According to B3LYP-D4/C-PCM with 12 explicit outer waters, [Ru(C3H4N2)2(OH)(H2O)3]²⁺ dissolved in water (octahedral, doublet, ligand bound by 2 ring N, protonated at ring N ×2; ligand, in any protonation state: pyrazole) has an average distance between Ru and the coordinating ring N of the ligand of 2.032 angstrom, a mean Ru–OH bond distance of 1.972 angstrom, a mean Ru–O(water) bond distance of 2.107 angstrom, a total number of HBs donated to the outer solvating waters of 6 and a number of hydrogen bonds accepted from outer-sphere water molecules of 3.